Simulation summary

[ωB97M-V//ωB97X-D3(BJ)] gaseous MoCl2I, name: dichloroiodomolybdenum (remark: not checked against measurements): vertical ionization energy = 9.00 eV, adiabatic ionization energy = 8.84 eV, adiabatic electron affinity = 2.74 eV
[B2GP-PLYP-D3(BJ)//ωB97X-D3(BJ)] gaseous Ga(iPr)2, name: diisopropylgallium (remark: not checked against measurements): vertical ionization energy = 6.54 eV, adiabatic ionization energy = 5.61 eV, EA_vert = 0.67 eV, adiabatic electron affinity = 1.07 eV, anion vertical electron detachment energy (VEDE) = 1.32 eV